DFT (PBEsol) run on Ag5AuSn2 (Pm) finished: average Au-site bond length (12 nearest neighbors) = 2.951 Å